Simulation summary

At the r2SCAN+U level, sarcopside Fe$_{3}$(PO$_{4}$)$_{2}$ shows an rms displacement of O along the a axis at 298 K of 0.093 Å, a b-axis RMS displacement of O at 298 K of 0.084 Å and a u$_{rms}$,∥c(O, 298 K) of 0.091 Å. At the HSE06 + SOC level, BaLaCuTeSe2 (Cmcm) shows a relaxation-time-normalized electrical conductivity of the undoped crystal parallel to the a axis at 900 K of 0.00051 ×10¹⁸ per Ω m s, an intrinsic b-axis conductivity normalised by the relaxation time τ at 900 K of 0.00014 ×10¹⁸ per Ω m s and a c-axis electrical conductivity per relaxation time σ/τ of the undoped material at 900 K of 0.00024 ×10¹⁸ per Ω m s.